We ran rev-vdW-DF2 on CH3C(O)2CC(CH)O adsorbed on the Ru(10-15) surface (remark: this method missed its lab check) and found that its E_f [CH4(g)/H2O(g)/H2(g) reference] is 4.39 eV.

We ran hybrid DFT (HSE06) on the O-site N dopant in low-density a-InGaZnO4 (5.24 g/cc) (at an O site originally bonded to Ga at 1.87 Å, In at 2.11 Å, In at 2.15 Å, Fermi level at the conduction band minimum, against ½N2 and ½O2) (remark: a learned potential made the glass; not checked against measurements, and a related check on crystals missed; one site in one model) and found that its defect formation energy, q = +1 is 5.62 eV and its defect formation energy, q = -1 is 3.27 eV.

We ran RPBE//rev-vdW-DF2 on CH3CH2C(O)CHCHCCHCH adsorbed on the Mo(110) surface (remark: the same calculation in rev-vdW-DF2 missed its lab check) and found that its E_f [CH4(g)/H2O(g)/H2(g) reference] is 7.86 eV.

When CCHCHCHCO adsorbed on Rh(111) is calculated with r2SCAN+rVV10//rev-vdW-DF2 (remark: the same calculation in rev-vdW-DF2 missed its lab check; the slab's lower magnetic state isn't used), the E_f [CH4(g)/H2O(g)/H2(g) reference] is 5.46 eV.